First-principles data

crystal & space group & functional & theoretical E$_g$ [eV] \\
\hline
ScPtAs & F$\bar{4}$3m & SCAN & 0.0 \\